First-principles data

| Compound | System | Theory | Remark | Result |
|---|---|---|---|---|
| F⁻ attack on GeF3-H in water with cleavage of the Ge–H bond | 3 additional explicit water molecules, 1 M etchant, associative mechanism | ωB97M-V/C-PCM//B3LYP-D4 | this method missed its lab check; no saddle was found, so a constrained structure stands in for it | Gibbs free energy of the first transition state (Ge-O bond formation and H transfer) relative to the separated reactants at 25 °C 48.6 kJ mol⁻¹ |
| an O vacancy with added H near the interface of amorphous Al2O3 on amorphous InGa3Zn2O8 | 0.8 Å into the amorphous InGa3Zn2O8 from interface 2 | HSE06 | one site in one model; a lower structure may be missing; the passivant doesn't stay bonded at the defect; includes a wider rearrangement of the stack; not checked against measurements | passivation reaction energy at the midgap Fermi level of amorphous InGa3Zn2O8, chemical potential set by H2 molecules (negative if exothermic) -1.87 eV |
| rock salt GaN with Hf on 6.25% of the cation sites and compensating vacancies on 2.08% of the cation sites | stress-free, one quasi-random Ga44Hf3N48 cell | PBEsol | not checked against measurements | a-axis lattice parameter 4.247 angstrom |
| one F atom replacing one O atom in a-InGaZnO4 at a reduced density of 5.24 g/cm³ | site mean, EF set to the CBM, μ values = ½E(F2) and ½E(O2) | HSE06 (relaxed in HSE06) | a learned potential made the glass; not checked against measurements | E_f (q = +1) -0.60 eV |